crystal & symmetry & case & method & remark & result \\
\hline
Hf6In2N & P-3m1 & (10-10) surface, 10.8 Å film & HISS & - & workfunction 4.20 eV \\
monoclinic niobium vanadium oxide (NbVO5) & P2_1/m, #11 & (010) facet, 5.5 Å film & r2SCAN & - & ionization energy 7.49 eV \\
trigonal Pt-Ni-Ag-Al compound Pt2NiAgAl6 & P3m1, #156 & - & PET-OMat-S (machine-learned potential) & - & lowest ω_opt(Γ) (< 0 if imaginary) 67.36 cm-1 \\
cubic magnesium scandium sulfide (MgSc3S) & Pm-3m, #221 & - & PBEsol & - & electronic density of states near the Fermi level (within about 0.4 eV) 0.871 states/eV per atom; shear modulus (VRH average) 49.15 GPa; aggregate Young's modulus Y (VRH) 120.5 GPa; single-crystal elastic constant C11 176.1 GPa; single-crystal elastic constant C12 21.59 GPa; single-crystal elastic constant C44 36.02 GPa \\
rhombohedral Ta-Ir-Co-Al compound TaIrCoAl & R3m, #160 & point defect Cd_Al, 1 in 8 & HSE06 & doubtful: the moment doesn't fit the electron count, so bands are partly filled on this k-mesh & calculated largest spacing between adjacent energy levels near the Fermi level 0.777 eV; calculated ε(lowest unoccupied) − ε(highest occupied) 0.000 eV; net spin magnetic moment per cell 0.750 μ_B; maximum local spin moment 1.861 μ_B \\
A15 Cr3Si & - & point defect Ag_Cr, 1 in 24 & r2SCAN & - & energy of substitution 3.49 eV \\
tetragonal manganese platinum palladium arsenide (MnPt4PdAs) & P4/mmm, #123 & point defect Pd_i⁰, 28-atom cell & r2SCAN-L & - & electronic density of states near the Fermi level (within about 0.4 eV) 0.404 states/eV per atom; spin polarization near E_F 25.95 %; net spin magnetic moment per cell 17.76 μ_B; maximum local spin moment 4.096 μ_B \\
tetragonal Sr-Sc-Hf-Pt compound SrScHfPt2 & I-4m2, #119 & (100) facet, 4.5 Å film & r2SCAN+SOC & - & electronic density of states near the Fermi level (within about 0.2 eV) 0.969 states/eV per atom \\